Computed values

- GaP [F-43m], in tension along [100], other stresses relaxed: r²SCAN Ga-P bond length (most elongated bond of this type) under a tensile strain of 12.5% 2.421 angstrom, Ga-P bond length (most elongated bond of this type) under a tensile strain of 15% 2.437 angstrom, Ga-P bond length (most elongated bond of this type) under a tensile strain of 17.5% 2.455 angstrom, Ga-P bond length (most elongated bond of this type) under a tensile strain of 20% 2.474 angstrom, Ga-P bond length (most elongated bond of this type) under a tensile strain of 22.5% 2.494 angstrom, Ga-P bond length (most elongated bond of this type) under a tensile strain of 25% 2.515 angstrom
- amorphous-phase HfSiO4, one H2 molecule, at one cell's bottleneck, in a ring of 2 Hf, 4 Si and 6 O atoms, centred 2.23 Å from the nearest atom of the undisturbed glass, closest contact H to O 2.12 Å: r²SCAN on r²SCAN+rVV10 geometries (remark: not checked against measurements; a learned potential made the glass) permeation barrier (highest point on the lowest-barrier path through the glass, relative to the free gas) 0.42 eV, diffusion activation energy ED (maximum along the most favourable pathway through the glass, measured from the most stable site) 0.49 eV